Computed values

DFT-r2SCAN gives a (001) surface slab of PaC₂ (protactinium dicarbide) (≈9-Å-thick layer) a work function of 4.4 eV.
PW91 predicts that a (010)-oriented surface of Nb1 P4 Ta1 (Cm) (4.9 Å thick film) has a work function of 4.2 eV.
DFT-PBE gives a (110)-oriented surface of Br1 Nb4 P1 (P4mm) (4.8 Å thick film) a work function of 4.1 eV.
DFT-PBE predicts that the (11-20) surface of RuRh (R-3m) (4.0 Å film) has a work function of 4.5 eV.